Simulation summary

crystal & symmetry & functional & theoretical electronic band gap [eV] \\
\hline
V2O3F3 & P1 & HSE06 hybrid DFT & 2.95 \\
PtSnO$_4$ & P2/m & HSE06 hybrid DFT & 1.54 \\